Simulation summary

crystal; case; theory; remark; per-cell infrared absorption intensity for light polarized normal to the surface [km/mol]
(101)-oriented alpha-cristobalite SiO2 with 4.9 Q3 Si-OH surface sites per nm²; "band of the bend of CH bonded to two C and Ru (mixed with the Si-O stretch of OH bonded to Ru and Si; the 5th highest in wavenumber of 5 such; 6 modes per cell) at the reacting site after the step O-H* + RuCp2 → O-Ru(C5H5)* + CpH, 1.6 nm² cell"; rev-vdW-DF2; "not checked against measurements; the product may have lower forms"; 76